When Zr substituting for Ti (next to 8 Ti and 4 Zn) in Ti4AuZn (space group P4/mmm) (1 in 16) is calculated with DFT (r2SCAN), the lattice parameter a is 3.059 angstrom, the unit cell dimension c is 10.74 angstrom, the average distance from the dopant site to its 12 nearest neighbors is 2.946 angstrom and the atomic volume change ΔΩ/Ω0 is 1.564 %.

When Ca2Au3InGa4 (space group P-4m2) is calculated with DFT (PBEsol), the electronic DOS in a window of about ±0.4 eV centered on the Fermi energy is 0.395 states/eV per atom.